Simulation summary

PBE predicts that Ni3AgCu2Sn2 (Cmmm) ((100) plane strained biaxially by +1.6%) has a theoretical bandgap of 0.0 eV.
AM05 predicts that ScAuZn (Cmcm) (with the lattice vectors of ScPdZn) has a density of states N(E) averaged over approximately E_F ± 0.2 eV of 0.420 states/eV per atom.
As measured, CuSe (P63/mmc) has a formation enthalpy of -39.5 kJ/mol (α, 298.15 K, direct synthesis calorimetry). PBE+D3(BJ) predicts that klockmannite CuSe (P63/mmc) has a formation enthalpy of -0.1 eV per atom.
r2SCAN gives KMgBiH6 (P3m1) a mean atomic volume of 16 Å³/atom.
B3LYP predicts that In9Al2GaTe3Se9 (P31m) has a theoretical direct gap E_g,dir of 1.550 eV.
PET-OMAD-S (machine-learned potential) gives Ge3C (Pmn21) a formation enthalpy of 0.4 eV per atom.
In experiments on WSi2 (hexagonal, P6222), the band gap is 0.4 eV (film, thermal gap from intrinsic region above 800 K, metastable phase, sheet resistivity vs temperature). B3LYP gives hexagonal WSi2 (P6222) (+0.75% biaxial strain in the (10-10) plane) a theoretical bandgap of 0.9 eV.
PET-MAD-S 1.6 (machine-learned potential) gives BST50 (P4/mmm) (under an applied pressure of 6 GPa) a mean atomic volume of 12 Å³/atom.
GFN1-xTB (tight binding) predicts that BN (Fmm2) (-1.2% biaxial strain in the (010) plane) has a frequency of the lowest Γ-point optical mode (negative values denote imaginary frequencies) of 619.4 1/cm.
PET-OMat-S (machine-learned potential) predicts that Sc2GaN3 (Immm) (uniaxially strained by +2.4% along [100]) (remark: without LO-TO splitting) has a highest-frequency Γ mode without LO–TO splitting of 567 1/cm.
HSEsol gives a sheet of InGaTe2 a theoretical bandgap of 1.8 eV.
PBE gives Fe2CoNi (P4/mmm) ((001) plane strained biaxially by -2.25%) a mean atomic volume of 11 Å³/atom.
PET-OMat-S (machine-learned potential) predicts that TiCoCu (Imma) has a polycrystalline shear modulus in the Voigt-Reuss-Hill approximation of 61.21 GPa, a Hill-averaged Young's modulus of 162.4 GPa, a VRH Poisson's ratio of 0.327, a polycrystalline longitudinal sound velocity of 5.699 km/s, an aggregate shear-wave velocity V_S of 2.890 km/s and a Debye temperature from elastic constants of 411.6 K.
PBE gives Hf3ZrC4 (R-3m) (uniaxially strained by -2.25% along [0001]) a mean atomic volume of 13 Å³/atom.
LDA gives TaWCrAsP2 (Cm) a ρ_calc of 10.77 g/cm^3, a mean nearest-neighbour distance of 2.413 Å, an a-axis lattice constant of 6.387 Å, a unit-cell parameter b of 6.411 Å, a unit cell dimension c of 8.487 Å and a β (conventional cell) of 100.8 deg.
PET-OMat-S+D3(BJ) (machine-learned potential) gives Be2PI (P3m1) a compression modulus of 42 GPa.
rev-vdW-DF2 gives PbZnS2 (P-6m2) a ρ_calc of 5.067 g/cm^3, a mean nearest-neighbour distance of 2.476 Å, an a-axis lattice constant of 3.882 Å, a unit cell dimension c of 16.91 Å and a S-site bond length averaged over the 3 nearest neighbours of 2.476 Å.
LDA predicts that BaCaHf2O6 (P4mm) (P4mm atomic arrangement with 33% mixed pairs) has a ΔE relative to the I4mm configuration of 14.38 meV/atom.
PBEsol predicts that Sc2InAlN4 (P3m1) has an orientationally averaged effective hole mass (harmonic average) of 0.614 mₑ, a polycrystalline shear modulus in the Voigt-Reuss-Hill approximation of 49.81 GPa, a Hill-averaged Young's modulus of 134.4 GPa, an elastic stiffness coefficient c11 of 239.7 GPa and an elastic stiffness coefficient c12 of 128.7 GPa.
BLYP predicts that ScInN2 (Cm) has a theoretical bandgap of 1.2 eV.
PBE predicts that ZrWMo2N4 (P2/m) has a mean atomic volume of 11 Å³/atom.
PBEsol predicts that half-Heusler TiPtGe (F-43m) (-1% biaxial strain in the (111) plane) has a mean atomic volume of 17 Å³/atom.
SevenNet-l3i5 (machine-learned potential) gives Ga4AlAs3Sb2 (Cm) ((001) plane strained biaxially by +1.6%) a total energy per atom referenced to zero strain of 3.454 meV/atom and a mean in-plane stress σ_∥ (positive = tensile) of 1.308 GPa.
r2SCAN+D3(BJ) predicts that HfPtS4 (P2/m) ((100) plane strained biaxially by +1.5%) has an effective mass of electrons of 0.45 mₑ.